Calculated properties

Ba(PF6)Cl (space group R3m); r²SCAN; effective mass of electrons: 0.60 m0